Calculated properties

- amorphous InGaZnO4, O atom (neighbours Ga at 1.85 Å (which has 3 O), Zn at 1.93 Å (4 O), In at 2.09 Å (6 O); 3.51 Å from the defect) at an O vacancy (charge +1; the missing O was bonded to 1 In, 1 Ga and 1 Zn; nearest metals Zn at 1.9 Å, Ga at 2.0 Å, In at 2.6 Å, Ga at 2.6 Å and In at 2.9 Å): r²SCAN (remark: a learned potential made the glass; it may ionize in a larger cell; this form is never the stable one in HSE06) local s spin magnetization inside the PAW sphere 0.003 electrons, spin-up minus spin-down p occupancy of the atom's PAW sphere 0.054 electrons
- amorphous indium gallium zinc oxide with an atomic ratio of In:Ga:Zn = 1:3:6, O atom (neighbours Ga at 1.85 Å (which has 3 O), Ga at 1.86 Å (4 O), Zn at 2.08 Å (4 O); 2.98 Å from the defect) at an O vacancy (charge +1; the missing O was bonded to 2 Ga and 2 Zn; nearest metals Ga at 1.9 Å, Zn at 2.4 Å, Zn at 2.4 Å, Ga at 2.7 Å and Ga at 3.5 Å): HSE06 on r2SCAN geometries (remark: a learned potential made the glass; this form is never the stable one in HSE06) local s spin magnetization inside the PAW sphere 0.006 electrons, spin-up minus spin-down p occupancy of the atom's PAW sphere 0.058 electrons
- amorphous Ga-Zn oxide (Ga:Zn = 1:1), Zn atom (neighbours O at 1.92, 1.95, 2.01 and 2.07 Å; nearest metal Zn at 2.73 Å; 4.29 Å from the defect) at interstitial H (charge 0; as H on metal; nearest metals Zn at 1.7 Å, Zn at 1.8 Å, Ga at 3.2 Å, Ga at 3.3 Å and Ga at 3.3 Å): LAK on r2SCAN geometries (remark: a learned potential made the glass; the structure isn't a minimum in HSE06; this form is never the stable one in HSE06) local s spin magnetization inside the PAW sphere -0.002 electrons, spin-up minus spin-down p occupancy of the atom's PAW sphere -0.001 electrons, net spin of d character in the atom's projector augmented-wave sphere 0.005 electrons